DFT results

r²SCAN+rVV10 gives neutral antisite Fe on the Co sublattice in ZrFeCo₄ (space group F4̄3m) (vs. pure elements, 24 atoms/cell) an E_f of 0.03 eV. DFT (PBEsol) gives a neutral Sc vacancy (next to 1 Sb and 5 Te) in Sc4SbTe3 (space group Cmmm) (32-atom cell, from the pure elements) an E_f of 0.55 eV.